First-principles data

- ordered Sn0.375Ge0.125Si0.5C [#160]: AM05 hole eff. mass (directional harmonic avg.) 0.451 m_0
- Zn6S2Se3Te [#6]: DFT (PBEsol) hole eff. mass (directional harmonic avg.) 0.260 m_0
- ordered TiNCl0.75Br0.25 [#42]: PBE+D3(BJ) (remark: doubtful) hole eff. mass (directional harmonic avg.) 0.297 m_0
- Cs3As2I9 [#164]: DFT (PBEsol) (remark: doubtful) hole eff. mass (directional harmonic avg.) 0.712 m_0
- Cd2In2AlGaO8 [C2/m]: DFT (PBE) (remark: doubtful) hole eff. mass (directional harmonic avg.) 1.440 m_0
- ordered CdAl1.5Ga0.5Se4 [#5]: DFT (PBEsol) hole eff. mass (directional harmonic avg.) 0.347 m_0, E_mix (ref. CdGa2Se4 and CdAl2Se4, both I-4) 0.180 meV per atom
- InAlO3 [#155]: DFT (PBEsol) (remark: doubtful) hole eff. mass (directional harmonic avg.) 1.722 m_0
- ordered LuTa0.5Nb0.5O4 [#3]: DFT (PBEsol) hole eff. mass (directional harmonic avg.) 1.719 m_0, E_mix (ref. LuTaO4 and LuNbO4, both P2/c) 0.283 meV per atom
- Na2AgAl3O6 [#12]: r2SCAN+D4 hole eff. mass (directional harmonic avg.) 1.083 m_0, highest Γ-point phonon frequency of the simulation cell 646.4 1/cm
- ordered LiTa0.5Nb0.5O3 [#225]: DFT (PBEsol) (remark: doubtful) hole eff. mass (directional harmonic avg.) 1.629 m_0
- ordered SnS1.5Se0.5 [#8], nanosheet, 3 layers thick: rev-vdW-DF2 hole eff. mass (directional harmonic avg.) 0.470 m_0
- CaNi2O4 [#88]: DFT (PBE) hole eff. mass (directional harmonic avg.) 2.506 m_0, largest local spin magnetic moment μ_spin 0.707 μ_B
- ilmenite-type MgGeO3 [R-3]: DFT-LDA (remark: doubtful) hole eff. mass (directional harmonic avg.) 1.992 m_0
- Sn2Ge2S3Te [Pm], sheet, 1 layer: DFT-LDA hole eff. mass (directional harmonic avg.) 0.844 m_0
- LaYO2H2 [#129]: PW91 (remark: doubtful) hole eff. mass (directional harmonic avg.) 0.910 m_0
- Zr2SnPtS8 [#12], nanosheet, 1 monolayer: PBE+D3(BJ) (remark: doubtful) hole eff. mass (directional harmonic avg.) 0.598 m_0